Computed values

DFT-r2SCAN gives CdMg4S5(101) surface (I-4m2, no. 119) a specific surface energy of 0.73 J m⁻².